BPO₄ in No. 1, -3% biaxial strain in (001), no Poisson relaxation
functional: HSE06@PBE
calculated direct band gap: 7.891 eV

CdGeI6, sheet, +1.6% biaxial strain in its plane
functional: DFT (PBE)
calculated direct band gap: 0.362 eV

MgGe₂PbO₅ in No. 156, under 2 GPa
functional: rSCAN
remark: doubtful: the gap is so narrow that the bands may be crossed or inverted
calculated direct band gap: 0.098 eV

hexagonal Sb₄GeTe₇ in No. 164
functional: hybrid DFT (HSE06)
calculated direct band gap: 0.501 eV